{"formula": "bare W(110) slab", "case": "reaction Ta(NMe2)5 → Ta(NMe2)4* + NMe2* (Ta(NMe2)5 = pentakis(dimethylamido)tantalum) at a full inhibitor layer of acetylacetone (enol) (bound by Hacac → C5H7O2* + ½ H2; 2.7 per nm²), less one molecule per cell,, 1.48 nm² cell", "xc": "rev-vdW-DF2//r²SCAN+rVV10", "remark": "not checked against measurements; a product has no bond to the surface, and might desorb", "energy of the adsorbed products relative to the separated reactants [eV]": -0.80}
{"formula": "monoclinic HfO2(-111) after fluorination to a coverage of 18.3 F/nm²", "case": "one impact of a neutral 5 eV H atom, incident along the normal, aimed at a point 0.1 Å from the highest Hf atom, on a line that passes 0.54 Å from F 1.8 Å above the top and 0.10 Å from Hf at the top, slab at 0 K, at the moment of the greatest force on the projectile", "xc": "RPBE on r²SCAN geometries", "remark": "not checked against measurements; one trajectory, not a mean", "potential energy V (zero for the slab at rest with the projectile far away) [eV]": 3.15}
{"formula": "bare Cu(111) slab", "case": "reaction SiMe2(tBu)(NMe2) → SiMe2(tBu)* + NMe2* (SiMe2(tBu)(NMe2) = (tert-butyl)(dimethylamino)dimethylsilane), 0.88 nm² cell, gas at 10 Pa", "xc": "transition-state theory on optB88-vdW//r²SCAN+rVV10", "remark": "r2SCAN+rVV10 missed its lab check on sticking probabilities; with estimated vibrations", "log10 of the first-order rate constant for reaction of the adsorbed species, in s⁻¹, at 250 °C": -8.4}
{"formula": "Si (elemental silicon)", "case": "pair made of H in an interstitial position and Fe in an interstitial position (H_i–Fe_i), charge 0, spin 3/2, about Cs symmetry, nucleus: Si with 3 Si at 2.36 to 2.42 Å and 1 Fe at 2.44 Å, 2.44 Å from the atom with the most spin", "xc": "r²SCAN on HSE06 geometries", "net unpaired spin inside the atomic Voronoi polyhedron [electrons]": 0.137}